First-principles data

MgHg2Te3 (Imm2) | evGW0@r²SCAN | computed minimum vertical band gap: 1.108 eV
Be2Cd2S3Se (P3m1) | PBEsol | Debye temperature from elastic constants: 307.2 K
ZrSi4C5 (P3m1) | HSE06 | computed energy gap: 1.64 eV
NaLuBi2O6 (R3) | r2SCAN (remark: without LO-TO splitting) | ω_max(Γ): 551 1/cm